First-principles data

[r²SCAN] Sc6Nb2C7 [Fm-3m, #225]: compression modulus = 180 GPa
[r²SCAN+rVV10] W6TeBr3Cl7 [R32, #155]: compression modulus = 13 GPa
[r²SCAN] ZnSO4 (zinc sulfate) [Pnma, #62]: compression modulus = 80 GPa
[r²SCAN] SrSbO3 [P21/c, #14]: compression modulus = 139 GPa